DFT results

At the transition-state theory on rev-vdW-DF2//r²SCAN+rVV10 level, H2O adsorbed on a full inhibitor layer of HCOOH (bound by HCOOH + OH* → CHO2* + H2O; 4.1 per nm²) on amorphous SiO2 with 4.1 OH/nm² (1.45 nm² surface unit cell, gas-phase pressure of 10 Pa) (remark: r2SCAN+rVV10 missed its lab check on layers' densities and losses; one patch of a glass that a learned potential made; the reference surface relaxed to a lower form; the slab has a lower form) shows a log10(θ) at adsorption-desorption equilibrium for the intact molecule, 250 °C, reactions ignored of -6.4.